Calculated properties

DFT-PBEsol gives Cr3Si-type Nb3Pt a DOS within ~0.4 eV of EF of 1.087 states/eV per atom.
HSE12 predicts that Mg2CdIr9 in Imm2, #44 has a DOS within ~0.4 eV of EF of 0.337 states/eV per atom and an excess enthalpy over a mechanical mixture of Imm2 MgIr3 and Imm2 CdIr3 of -8.311 meV per atom.